Formula  System  Theory  Remark  Result
surface reaction (CH3)2NNH2_ads → N(CH3)2_ads + NH2_ads on Ir(111) with a F precoverage of 9.7 × 10¹⁴ atoms/cm²  1.03 nm² cell  optB88-vdW//rev-vdW-DF2  the same calculation in rev-vdW-DF2 missed its lab check on clean surfaces' barriers; the barrier may be too low, as DFT didn't follow the whole path; any barrier to entering the layer is left out  energy of the transition state relative to the gas-phase reactant -3.11 eV
reaction Ru(C6H6)(chd)* → Ru(cyclo[CH2CHCHCHCHCH])(C6H6)* + H* on Ru(0001) precovered with 7.5 H per nm²  1.59 nm² cell, chd: 1,3-cyclohexadiene  rev-vdW-DF2  this method missed its lab check on clean surfaces' barriers; any barrier to entering the layer is left out  energy of the transition state relative to the gas-phase reactant -0.37 eV
the reaction CH3OH* → CH2OH* + H* on Rh(111) precovered with 3.0 CH2CHCH2 per nm²  1.01 nm² cell  r2SCAN+rVV10//rev-vdW-DF2  the same calculation in rev-vdW-DF2 missed its lab check on clean surfaces' barriers; any barrier to entering the layer is left out; the slab's lower magnetic state isn't used  energy of the transition state relative to the gas-phase reactant 0.04 eV
SiI3N(CH3)2(ads) → N(CH3)2(ads) + SiI3(ads) on Si-terminated t-MoSi2(112)  -  RPBE//rev-vdW-DF2  only an estimate, as no saddle converged; further bonds break past the saddle  energy of the transition state relative to the gas-phase reactant 1.00 eV
reaction Cu(acac)2* → Cu(acac)* + acac* on Al-terminated θ-CuAl2(001) precovered with 1.6 acac per nm²  1.83 nm² cell, acac: acetylacetonate  RPBE//rev-vdW-DF2  the barrier may be far too high, as the path may not begin at the reactant's lowest pose; the saddle has no imaginary mode on a rigid slab; the surface itself rearranges  energy of the transition state relative to the gas-phase reactant 0.13 eV
splitting of Si3H8* into SiH3SiH2* and SiH3* on the Mo5Si3(110) surface with silicon as the outermost layer  -  r2SCAN+rVV10//rev-vdW-DF2  the same calculation in rev-vdW-DF2 missed its lab check; it probably has a faster way to split; only an estimate, as no saddle converged; a reactant or product has no intact minimum  energy of the transition state relative to the gas-phase reactant -1.08 eV
reaction Mo(N(CH3)2)4* → Mo(CH3NCH2)(N(CH3)2)3* + H* on Mo(110) precovered with 1.7 N(CH3)2 per nm²  1.75 nm² cell  RPBE//rev-vdW-DF2  -  energy of the transition state relative to the gas-phase reactant 0.73 eV; energy of the transition state less that on the clean surface, both relative to the gas 0.99 eV
the reaction TiCpCl3* → Ti(cyclo[CCHCHCHCH])Cl3* + H* on Si-terminated C54-TiSi2(111) precovered with 8.8 Cl per nm²  1.36 nm² cell  rev-vdW-DF2  this method missed its lab check on clean surfaces' barriers; the barrier may be too high, as the path starts above the reactants' lowest state; the surface itself rearranges; counts from the reactant's rearranged layer; the top may be too high, as its layer is in a higher form than the reactant's; the search may have missed a lower arrangement of the layer; may include a further rebuilding of the surface  energy of the transition state relative to the gas-phase reactant 1.89 eV; energy of the transition state less that on the clean surface, both relative to the gas 1.53 eV
SiHCl3* dissociation to SiHCl2* + Cl* over the Ru/Si-terminated CsCl-type RuSi(110) slab  -  RPBE//rev-vdW-DF2  it probably has a faster way to split; DFT didn't follow the whole path  energy of the transition state relative to the gas-phase reactant 1.49 eV
the reaction SiF3CH3* → SiF2CH3* + F* on W(110)  -  RPBE//rev-vdW-DF2  DFT didn't follow the whole path  energy of the transition state relative to the gas-phase reactant 0.85 eV
reaction Ti(C6H6)2* → Ti(C6H6)* + C6H6* on Al-terminated γ-TiAl(110)  -  RPBE//rev-vdW-DF2  may include the slab's own magnetism; the saddle is mainly another motion than the bond's breaking  energy of the transition state relative to the gas-phase reactant 1.42 eV
the reaction AlH3(N(CH3)3)* → AlH3* + N(CH3)3* on Al/Sc-terminated Al3Sc(111) precovered with 10.3 Sc per nm²  1.16 nm² cell  optB88-vdW//rev-vdW-DF2  the same calculation in rev-vdW-DF2 missed its lab check on clean surfaces' barriers; further bonds break past the saddle  energy of the transition state relative to the gas-phase reactant -2.18 eV